## hydrogenation of the surface acac ligand to Hacac* by NH3*, leaving NH2*, on Ir(100), Hacac: acetylacetone (enol), acac: acetylacetonate
r2SCAN+rVV10//rev-vdW-DF2 results
remark: not checked against measurements
energy of reaction with all species adsorbed separately: -0.27 eV

## interstitial Ca solute atom in amorphous Si:H with c_H = 10 at.%, in the 0 charge state, mean over the most stable site of each cell
PBEsol on r2SCAN geometries results
remark: not checked against measurements; a learned potential made the glass; the glass settled further in some cells
formation energy in the Ca-rich limit (bulk Ca reference): -1.65 eV
solution energy relative to a free calcium atom: -3.76 eV

## an extra V atom in amorphous NbN, relaxed from the largest voids, mean over sites
RPBE on r2SCAN geometries results
remark: the same calculation in r2SCAN missed its lab check; a learned potential made the glass; the electronic state varies in some hops; the glass settled further at some sites; other atoms move most in some hops; some hops don't start from their lowest state; single hops understate the barrier to diffusion
Em of the easiest single hop: 1.55 eV
saddle-point energy of the lowest-barrier hop relative to bulk V: 1.26 eV

## B at the Ru(0001)/N-terminated wurtzite AlN(000-1) coincidence interface, 1 solute per 0.76 nm², 4:3 surface unit cell match, twist angle 30°, AlN strain 0.5% and 0.5%
RPBE results
remark: the same calculation in r2SCAN missed its lab check; an idealized interface, with no sites tried inside the AlN; includes a transfer of charge that parted faces wouldn't have
solute-induced change in the work of separation per solute atom in the Rice-Wang model, solute on the AlN side after fracture (negative = embrittling): -3.52 eV

## SiBr2N(CH3)2 surface species on C54-TiSi2(131) with Si and Ti in the outermost layer (axis lengths a < b < c)
rev-vdW-DF2 results
remark: a bond is so stretched that an adsorbate may be little more than its pieces; some starts fell apart, so it may be short-lived
shortest Si–Ti bond length between adsorbate and surface: 2.53 Å
shortest silicon-silicon bond from adsorbate to surface: 2.77 Å
shortest Br–Ti bond length between adsorbate and surface: 2.46 Å
adsorbate C–N bond length: 1.46 Å
adsorbate N–Si bond length: 1.71 Å
adsorbate Si–Br bond length: 2.53 Å

## Mg on Ga's site with added H near the interface of Al2O3 on GaN(0001), 3.5 Å into the GaN from its (0001) gallium-face interface with Al2O3 (interface 1)
DFT-HSE06 results
remark: one site in one model; its depth differs with its charge; not checked against measurements
energy required to remove the H atom to a free neutral atom at fixed defect charge 0: 4.16 eV
binding energy of H in the p-type limit (EF at the GaN VBM, free-atom reference, positive if bound): 3.58 eV
H binding energy Eb (free-atom reference, positive if bound, EF at GaN midgap): 2.88 eV
hydrogen binding energy referenced to the isolated atom in the n-type limit (Fermi energy at the CBM of GaN, positive if favorable): 1.27 eV

## amorphous indium gallium zinc oxide with an atomic ratio of In:Ga:Zn = 1:2:1, In atom (neighbours O at 2.11, 2.12, 2.17, 2.24 and 2.44 Å; nearest metal Ga at 3.10 Å; 2.47 Å from the defect) at an O vacancy with one H 3.4 Å away (charge 0; as H on metal; the missing O was bonded to 1 In, 2 Ga and 1 Zn; the metals nearest to the vacant site are In at 1.8 Å, Zn at 2.0 Å, Ga at 2.5 Å, Ga at 3.2 Å and Ga at 3.3 Å)
LAK on r2SCAN geometries results
remark: a learned potential made the glass; this form is never the stable one in HSE06
s-channel spin population in the atom's projector augmented-wave sphere: 0.001 electrons
spin-up minus spin-down p occupancy of the atom's PAW sphere: 0.001 electrons
d-orbital spin population in the atom's PAW sphere: 0.000 electrons

## amorphous Ga2O3, Ga atom (bonded to 4 O; 3.38 Å from the defect) at an O vacancy holding one H (charge +1; as H on metal; the missing O was bonded to 3 Ga; nearest metals Ga at 1.7 Å, Ga at 2.1 Å, Ga at 2.3 Å, Ga at 3.3 Å and Ga at 3.3 Å)
DFT-r2SCAN results
remark: not checked against measurements; a learned potential made the glass; without the cell's charged background, about 0.2 eV higher per unit of positive charge; with the core hole its sign may differ
ΔEB(Ga 1s, initial state) with respect to the pristine-film Ga average: 0.21 eV
Ga 1s binding energy shift without final-state effects, relative to the same atom in the absence of the defect: -0.17 eV

## amorphous In-Ga oxide (In:Ga = 1:1), O atom (bonded to 1 In and 2 Ga; 2.55 Å from the defect) at an O vacancy with one H 3.2 Å away (charge -1; as H on metal; the missing O was bonded to 3 In and 1 Ga; the metals nearest to the vacant site are Ga at 1.7 Å, In at 1.8 Å, In at 2.5 Å, Ga at 3.6 Å and Ga at 3.7 Å)
LAK on r2SCAN geometries results
remark: such values missed their lab check; a learned potential made the glass; metals trap two of the electrons, and in HSE06 such forms are almost never as stable as charge +1
¹⁷O quadrupole coupling C_Q (eQV_zz/h): 4.26 MHz

## non-crystalline Ga-Zn oxide of metal composition Ga:Zn = 1:5, O atom (bonded to 1 Ga and 2 Zn; 3.59 Å from the defect) at interstitial H (charge -1; as H on metal; nearest metals Zn at 1.7 Å, Zn at 1.8 Å, Zn at 2.8 Å, Zn at 3.3 Å and Zn at 3.4 Å)
DFT-r2SCAN results
remark: not checked against measurements; a learned potential made the glass; usually not the lowest form at this charge; without the cell's charged background, about 0.2 eV higher per unit of positive charge; with the core hole its sign may differ
ΔEB(O 1s, initial state) with respect to the pristine-film O average: -0.22 eV
O 1s binding energy shift without final-state effects, relative to the same atom in the absence of the defect: -0.12 eV

## one Sc atom on free-standing single-layer h-BN with an SW (55-77) defect, initial adsorption site, atom arriving from below
r2SCAN+rVV10 results
net Bader charge of Sc: 0.99 e
Hirshfeld-partitioned spin magnetization on Sc: 0.85 μB
M_tot: 1 μB
minimum Sc–N separation: 2.21 Å
minimum Sc–B separation: 2.25 Å

## cubic GaSb (space group F-43m), Ga-site Be in the core of the 90° Ga-core Shockley partial, Burgers vector 1/6⟨112⟩, line along ⟨110⟩, glide plane (111), core structure: glide set, with the double-period reconstruction, one defect per 17.3 Å of line
DFT-r2SCAN results
remark: this method missed its lab check in Si; includes the potential of a charged line, which depends on the cell
binding energy to the dislocation (positive = attractive) at a Fermi level 0.07 eV above the VBM: -0.06 eV
binding energy to the dislocation (positive = attractive) at a Fermi level 0.37 eV above the VBM: -0.18 eV

## an extra Zr atom in hydrogenated amorphous silicon nitride (SiN:H) with 20% H, charge 0, mean over cells
DFT-r2SCAN results
remark: the glass is a bond-switching model; a saddle is unconfirmed
Bader charge of Zr at the highest-energy point of the migration path: 2.21 e
total magnetisation at the diffusion saddle point: 0.0 μB
nearest-neighbor distance of Zr at the transition state of migration: 1.83 Å
E_strain of the glass (transition state of migration): 12.14 eV

## Ga_Hf near the a-HfO2/a-In3GaZn2O8 interface, 5.8 Å into the amorphous HfO2 from interface 2, at a site bonded to 6 O, Fermi level at the VBM of amorphous In3GaZn2O8, against α-Ga and hcp Hf
DFT-HSE06 results
remark: one site in one model; a hybrid's energy for a metal is a doubtful reference; not checked against measurements
formation energy for a defect charge of +1: 5.05 eV
formation energy for a defect charge of 0: 6.76 eV
formation energy for a defect charge of -1: 7.77 eV

## amorphous-phase HfO2, θ(F) = 6.7 nm⁻², ligand transfer F* + CCl4 → Cl* + CFCl3, which hands Cl to a top Hf atom (originally bonded to 5 F and 1 O), 1.19 nm^2 surface supercell
HSE06-D3(BJ)//r2SCAN+rVV10 results
remark: not checked against measurements; one patch of a glass that a learned potential made; the surface is metastable, as it has a lower form
ΔE_ads before reaction (negative if bound): -0.85 eV
overall reaction energy, separated reactants to separated products: -0.05 eV
reaction energy to the adsorbed products, referenced to the separated reactants, excluding desorption: -0.81 eV
energy of the desorbed gaseous product relative to its adsorbed state: 0.77 eV

## aqueous-phase reaction of NH2O⁻ with the hydrogen-terminated Si10 cage that cleaves the SiHF-Si bond at an edge site representing the (100) surface, 3 additional explicit water molecules, 1 M etchant, associative mechanism
LC-ωPBE-D3(BJ)/SMD//B3LYP-D4 results
remark: this method missed its lab check; no saddle was found, so a constrained structure stands in for it
first transition-state free energy referenced to the reactants at infinite separation (silicon–oxygen bond formation, 25 °C): 22.8 kJ mol⁻¹